Calculated properties

Calculations on orthorhombic BiInSe3 (100) (Pnma) (14.7 Å film) with PBEsol yield an E_surf of 0.41 J/m2.
Calculations on WMo4Rh5 (P4/mmm) with LDA yield an average DOS within approximately ±0.4 eV of the Fermi level of 0.655 states/eV per atom.
With MS-B86bl, we obtain for the (10-10) surface of hexagonal HfN (hafnium mononitride) (P6_3/mmc) (8.1 Å film) a work function φ of 3.67 eV. When HfN (Fm-3m) is measured, the work function is 3.7 eV.
Calculations on hexagonal Zr5NiSb3 (P6_3/mcm) with PBEsol yield an average DOS within approximately ±0.4 eV of the Fermi level of 0.663 states/eV per atom.
With LDA, we obtain for lutetium on the tellurium site (Lu_{Te}) (site 3 of 3) in monoclinic arsenic(III) telluride (1 in 18) (remark: doubtful: it includes the strain energy of another functional's geometry) a ΔE_sub of -1.26 eV.
Calculations on monoclinic AcHO2 (100) (P2_1) (12.7 Å film) with HISS yield an ionization potential of 5.80 eV.
With r2SCAN, we obtain for tetragonal HfTa4Nb5 (P4/mmm) an a-axis lattice constant of 3.322 angstrom, a length of lattice vector c of 16.72 angstrom, a mass per unit volume of 12.30 g/cm3, an average distance from each atom to its closest neighbor of 2.857 angstrom and a smallest interatomic separation of 2.818 angstrom.
Calculations on rock-salt plutonium antimonide (001) (12.3 Å film) with PBEsol+SOC yield an E_surf of 0.77 J/m2.
With vdW-DF-cx, we obtain for rhombohedral BaZn2Al (11-20) (R3m) (8.7 Å film) (remark: doubtful) an average DOS within approximately ±0.2 eV of the Fermi level of 0.627 states/eV per atom.
Calculations on a neutral missing tin atom (V_{Sn}) in tetragonal CoPt6Sn (P4/mmm) (32-atom cell, from the pure elements) with SevenNet-l3i5 (machine-learned potential) yield a formation enthalpy of 2.01 eV.
With r2SCAN+D3(BJ), we obtain for hexagonal Mg3CuAl3Ge2 (10-10) (P-62m) (17.4 Å film) an average DOS within approximately ±0.2 eV of the Fermi level of 0.217 states/eV per atom.
Calculations on monoclinic Ag9Ga2Sn16 (Cm) (far pair) with optPBE-vdW (remark: doubtful: it includes the strain energy of another functional's geometry) yield an energy of the pair relative to the two isolated defects of -0.143 eV.
Calculations on tetragonal La2ScAg (110) (P4mm) (20.1 Å film) with r2SCAN+SOC (remark: doubtful: it includes the strain energy of another functional's geometry) yield an E_surf of 0.80 J/m2.
Calculations on AgAuIn2Te8 (P-1) with r2SCAN yield an average distance from Ag to its 6 nearest neighbors of 2.956 angstrom.
With HSE06, we obtain for tetragonal Nb6PtGa (100) (I4/mmm) (7.1 Å film) a work function φ of 4.58 eV.
Calculations on orthorhombic Pd4Pt2Ge3 (Amm2) with WC yield an average DOS within approximately ±0.4 eV of the Fermi level of 0.242 states/eV per atom.